{"compound": "gaseous Ni(OH)(iPr-amd)⁻", "system": "doublet, anion of: (N,N'-diisopropylacetamidinato)(hydroxo)nickel", "method": "ωB97X-D3(BJ)", "stockholder (Hirshfeld) charge on Ni [e]": -0.03, "Hirshfeld charge on the OH ligand [e]": -0.45, "Hirshfeld charge of the N,N'-diisopropylacetamidinate ligand [e]": -0.53, "Hirshfeld spin population on the Ni atom": 0.93, "Hirshfeld fragment spin population ρ_spin of the hydroxo ligand": 0.04, "Hirshfeld spin population on the N,N'-diisopropylacetamidinato ligand": 0.03}